First-principles data

1. SrAcGaO4 (I4mm): r2SCAN+D3(BJ) mean atomic volume 13.7 Å3/atom
2. MgScCu2 (P4/mmm): LDA formation energy per atom -0.19 eV/atom
3. ordered CsCuClI₀.₅Br₀.₅ (Amm2, No. 38), +4.5% uniaxial strain along [001]: GGA-PBEsol calculated lowest direct bandgap 1.701 eV
4. LaSn₂ (P3̄m1, No. 164), on the lattice of SrSn2: HSE06 lowest Γ-point phonon frequency excluding acoustic modes (imaginary reported as negative) 81.75 cm^-1
5. ordered SrAgP₀.₅As₀.₅ (P6̄m2, No. 187): r²SCAN formation energy per atom -0.91 eV/atom
6. HfTa₃C₄ (Cmmm, No. 65): WC density of states N(E) averaged over approximately EF ± 0.2 eV 0.302 states/eV per atom
7. CaCd₂ZnO₄ (Imma, No. 74): GW (G0W0@HSE06) calculated lowest direct bandgap 2.173 eV
8. VWMoSi6 (Fmm2): r²SCAN formation energy per atom -0.39 eV/atom
9. ordered FrZn₀.₅Cd₀.₅I₃ (P3̄m1, No. 164): PET-MAD-S 1.6 (machine-learned potential) bulk modulus B0 13 GPa
10. SnGe (P-3m1), -0.8% biaxial strain in the (0001) plane: HSE06 calculated bandgap 0.00 eV
11. TaPd (P4/nmm, No. 129): r²SCAN density of states N(E) averaged over approximately EF ± 0.4 eV 0.569 states/eV per atom
12. ordered In₀.₅Al₁.₅NAs (P3m1, No. 156): r²SCAN mass density 4.456 g/cm3, average nearest-neighbor distance 2.074 angstrom, cell parameter a 3.660 angstrom, cell parameter along the c axis 12.00 angstrom, ⟨dNN⟩ (In site, 3-fold coordination) 2.219 angstrom
13. AcBr₂I (Cmcm, No. 63): GGA-PBEsol (remark: without LO-TO splitting) highest-frequency Γ mode without LO–TO splitting 145 cm^-1
14. Sn6STe5 (P-3m1), at 4 GPa: PET-OMat-S (machine-learned potential) lowest Γ-point phonon frequency excluding acoustic modes (imaginary reported as negative) 35.65 cm^-1
15. Zr2Al3 (P4/m): rSCAN mean atomic volume 18.5 Å3/atom
16. Hf₄N₄SO (Cmmm, No. 65): r²SCAN mean atomic volume 18.6 Å3/atom
17. orthorhombic-II HfO₂, +1.2% biaxial strain in the (001) plane: GGA-PBEsol (remark: without LO-TO splitting) highest-frequency Γ mode without LO–TO splitting 684 cm^-1 [measured: unstrained HfO2 (monoclinic, P21/c): highest zone-centre phonon = 774 cm⁻¹ (highest Raman-active mode, Raman spectroscopy)]
18. ordered Zn₀.₅Cd₀.₅Se₀.₂₅Te₀.₇₅ (C2, No. 5): MACE-MPA-0 (machine-learned potential) lowest Γ-point phonon frequency excluding acoustic modes (imaginary reported as negative) 43.97 cm^-1
19. Zr₃Pt₄P₄ (I4̄2m, No. 121): GGA-PBEsol elastic stiffness coefficient c13 113.3 GPa, elastic stiffness coefficient c33 166.5 GPa, elastic stiffness coefficient c44 51.63 GPa, Poisson's ratio νH in the Hill approximation 0.365, vL (polycrystal) 4.450 km/s, transverse wave speed cT in a polycrystalline solid 2.054 km/s
20. 1T-TiS₂, +2.25% shear strain between [11-20] and [1-100]: HSE06+D3(BJ) (remark: doubtful) calculated bandgap 0.29 eV [measured: unstrained TiS2 (C6, P-3m1): optical gap = 0.7 eV (298 K, Ti1+xS2, x near 0)]
21. ordered ZnSe₀.₃₇₅Te₀.₆₂₅ (P3m1, No. 156): Stillinger-Weber (force field) lowest Γ-point phonon frequency excluding acoustic modes (imaginary reported as negative) 25.32 cm^-1
22. ordered Sr₀.₅Ca₀.₅Al₂PtPb (Amm2, No. 38): GGA-PBEsol density of states N(E) averaged over approximately EF ± 0.4 eV 0.347 states/eV per atom, polycrystalline shear modulus in the Voigt-Reuss-Hill approximation 31.49 GPa, isotropic Young's modulus in the Voigt–Reuss–Hill (VRH) scheme 82.61 GPa, maximum zone-centre phonon frequency ω_max of the modelled cell 352.9 cm^-1, mixing energy relative to SrAl₂PtPb and CaAl₂PtPb in the I4mm structure 4.200 meV atom⁻¹, Poisson's ratio νH in the Hill approximation 0.311
23. ordered Ge₀.₂₅Sn₀.₇₅O₂ (Pmmm, No. 47): PBE0 calculated bandgap 3.44 eV
24. PbGe (P6₃mc, No. 186), on the lattice of SnGe: TM density of states N(E) averaged over approximately EF ± 0.2 eV 0.095 states/eV per atom
25. ZrSnSSe3 (P3m1), at 0.5 GPa: HSE06+D3 calculated lowest direct bandgap 1.709 eV
26. Y₄AsBi₃ (Cmmm, No. 65): mBEEF mean atomic volume 29.6 Å3/atom
27. Ag₂HgZrSTe₃ (Cm, No. 8): LDA (remark: doubtful: the gap is so narrow that the bands may be crossed or inverted) calculated bandgap 0.07 eV
28. ordered Ga₀.₂Al₀.₈N (I4̄, No. 82): optPBE-vdW mean atomic volume 10.9 Å3/atom
29. HfNb₂C₃ (P3̄m1, No. 164): r²SCAN cell parameter a 3.207 angstrom, cell parameter along the c axis 7.835 angstrom, mass density 9.524 g/cm3, average nearest-neighbor distance 2.257 angstrom
30. TaNbC2 (P-6m2): GGA-PBEsol (remark: without LO-TO splitting) highest-frequency Γ mode without LO–TO splitting 692 cm^-1
31. La₃Ni₂Au (P4/mmm, No. 123): r²SCAN lowest Γ-point phonon frequency excluding acoustic modes (imaginary reported as negative) 11.50 cm^-1
32. RuIrGe₂ (Pmc2₁, No. 26): SevenNet-l3i5 (machine-learned potential) lowest Γ-point phonon frequency excluding acoustic modes (imaginary reported as negative) 74.36 cm^-1